Calculated properties

formula  case  theory  remark  electronic adsorption energy ΔE_ads, exothermic negative [eV]
WCl6 adsorbed on β-Si3N4(0001) with 6.0 NH2 and 6.0 NH per nm²  coverage 0.67 per nm², intact  r2SCAN+rVV10  not checked against measurements; the gap nearly closes, so it's sensitive to the cell and method  -0.78